DFT results

Task: estimate the r2SCAN, against HSE06's band edges result for Sb substituting for Te (SbTe) in monoclinic indium(III) telluride (In<sub>2</sub>Te<sub>3</sub>) in Cc, monoclinic.
Answer: donor ionization energy ΔE<sub>D</sub> from the conduction band edge 1.12 eV, dopant acceptor level above the valence band maximum 0.35 eV and distance of the deepest charge transition level from the closer band edge 0.35 eV

Q: What does r2SCAN, against HSE06's band edges give for Tl substituting for Pb (TlPb) in lanarkite-type dilead molybdate?
A: The donor ionization energy ΔE<sub>D</sub> from the conduction band edge is 2.51 eV, the acceptor ionization energy is 1.27 eV and the distance of the deepest charge transition level from the closer band edge is 1.27 eV.

Task: estimate the r2SCAN, against HSE06's band edges result for interstitial Li in ZnBeS2 in Pmc21.
Answer: donor ionization energy ΔE<sub>D</sub> from the conduction band edge 0.53 eV and distance of the deepest charge transition level from the closer band edge 0.53 eV

Task: estimate the r2SCAN, against HSE06's band edges result for Sb on Te's site in RbGaTe2 in I4/mcm.
Answer: donor ionization energy ΔE<sub>D</sub> from the conduction band edge 1.44 eV, dopant acceptor level above the valence band maximum 1.03 eV and distance of the deepest charge transition level from the closer band edge 0.59 eV

Task: estimate the r2SCAN+rVV10, against HSE06's band edges result for H in an interstitial position (H<sub>i</sub>) in orthorhombic ZnYRbTe<sub>3</sub> in Cmcm, orthorhombic.
Answer: donor ionization energy ΔE<sub>D</sub> from the conduction band edge 1.21 eV, acceptor ionization energy 0.89 eV and distance of the deepest charge transition level from the closer band edge 0.89 eV

Q: What does r2SCAN, against HSE06's band edges give for P substituting for S (PS) in rhombohedral InLuS<sub>3</sub> in R-3, rhombohedral?
A: The donor ionization energy ΔE<sub>D</sub> from the conduction band edge is 1.41 eV, the acceptor ionization energy is 1.38 eV and the distance of the deepest charge transition level from the closer band edge is 1.38 eV.

Task: estimate the r2SCAN+rVV10, against HSE06's band edges result for P on S's site in NaAlS2 in P63mc.
Answer: donor ionization energy ΔE<sub>D</sub> from the conduction band edge 1.55 eV, dopant acceptor level above the valence band maximum 0.84 eV and distance of the deepest charge transition level from the closer band edge 0.71 eV

Q: What does r2SCAN, against HSE06's band edges give for Sb substituting for Te (SbTe) in cubic Ba<sub>2</sub>Rb<sub>2</sub>Te<sub>3</sub> in I2<sub>1</sub>3, cubic?
A: The donor ionization energy ΔE<sub>D</sub> from the conduction band edge is 2.45 eV, the acceptor ionization energy is 1.42 eV and the distance of the deepest charge transition level from the closer band edge is 1.42 eV.

Q: What does r2SCAN+rVV10, against HSE06's band edges give for Li substituting for Mg (LiMg) in trigonal Mg<sub>3</sub>Bi<sub>2</sub>Cl<sub>12</sub> in P312, trigonal?
A: The donor ionization energy ΔE<sub>D</sub> from the conduction band edge is 4.60 eV, the dopant acceptor level above the valence band maximum is 0.97 eV and the distance of the deepest charge transition level from the closer band edge is 0.97 eV.

Q: What does r2SCAN, against HSE06's band edges give for N on O's site in ZnPtV2O8 in C2/m?
A: The donor ionization energy ΔE<sub>D</sub> from the conduction band edge is 2.47 eV, the acceptor ionization energy is 1.67 eV and the distance of the deepest charge transition level from the closer band edge is 1.67 eV.

Q: What does r2SCAN+rVV10, against HSE06's band edges give for P substituting for S (PS) in orthorhombic ScYS<sub>3</sub> in Pnma, orthorhombic?
A: The donor ionization energy ΔE<sub>D</sub> from the conduction band edge is 1.72 eV, the dopant acceptor level above the valence band maximum is 1.01 eV and the distance of the deepest charge transition level from the closer band edge is 1.01 eV.

Task: estimate the r2SCAN, against HSE06's band edges result for P substituting for S (PS) in orthorhombic HfZnS<sub>3</sub> in Pnma, orthorhombic.
Answer: donor ionization energy ΔE<sub>D</sub> from the conduction band edge 1.70 eV, dopant acceptor level above the valence band maximum 0.96 eV and distance of the deepest charge transition level from the closer band edge 0.96 eV